Simulation summary

RbHgBeF6 [C2]
functional: DFT-r2SCAN
electron DOS effective mass: 14 mₑ
effective density of states at the conduction band edge at 300 K: 1.3e+21 cm⁻³
energy of the next same-spin conduction band above the lowest conduction band: 4.25 eV
hole effective mass: 24 mₑ
density of states effective mass of holes: 12 mₑ
effective valence band density of states (300 K): 9.8e+20 cm⁻³

YCu2GaSi [I4mm]
functional: DFT-r2SCAN
main component Vzz of the EFG tensor at Y: 1.95 ×10²¹ V/m²
EFG asymmetry (Y): 0.00
main component Vzz of the EFG tensor at Cu: 0.78 ×10²¹ V/m²
EFG asymmetry (Cu): 0.65
magnitude of the Cu quadrupole coupling constant: 4.14 MHz
frequency of the uppermost Cu NQR line: 2.21 MHz

HfPr₂S₅ [Pnma, #62]
functional: DFT-HSE06
remark: 4f levels left out
calculated energy gap: 1.8 eV

Cu6OF11 [P1]
functional: DFT-r2SCAN
saturation magnetization: 0.058 T

BaMg2Ag [R3m]
functional: DFT-r2SCAN
abs. cross section per particle volume (small sphere in water, 400–700 nm): 33 μm²/μm³
abs. cross section per particle volume (small sphere in water, 700–1350 nm): 6.0 μm²/μm³

Nb₈LiO₁₄ [Pbam, #55]
functional: DFT-r2SCAN
electron occupation of the 4d subshell per niobium atom: 3.1
centroid of the occupied Nb 4d PDOS (EF = 0): -3.84 eV
electron occupation of the 2p subshell per oxygen atom: 4.9
centroid of the occupied O 2p PDOS (EF = 0): -4.97 eV

CuLiKI₃ [P2₁/m, #11]
functional: r2SCAN+rVV10
V/N: 32 Å^3/atom

InPt₅Mn₂ [Pbam, #55]
functional: DFT-r2SCAN
mean net atomic charge of Mn from Bader analysis: 1.07 e
mean net atomic charge of Pt from Bader analysis: -0.60 e
mean net atomic charge of In from Bader analysis: 0.86 e